rock-salt TlCl (Fm$\bar{3}$m), under biaxial strain of +2% in the (110) plane
functional: MS2
minimum optical phonon frequency ω$_{min}$ at the Γ point (imaginary modes negative): 57.76 cm^-1